DD-PBE0 on HSE06 geometries gives substitutional Ga on the Mg site neighboring substitutional Li on the Mg site in rock salt MgO (charge -1, spin 1/2, about C2v symmetry, nucleus: Mg with 6 O at 2.07 to 2.14 Å, 4.09 Å from the atom with the most spin, mean of 2 alike) (remark: this charge is never the stable one) a ²⁵Mg quadrupolar coupling constant C<sub>Q</sub> of -0.94 MHz and a N↑ − N↓ in the atom's Voronoi cell of 0.008 electrons.